At the r2SCAN level, AlInPt5 (space group P4/mmm) shows a DOS near EF (about ±0.2 eV) of 0.577 states/eV per atom.
At the r2SCAN level, HfSe2SnTe2 (space group P2/m) shows a DOS near EF (about ±0.2 eV) of 0.356 states/eV per atom.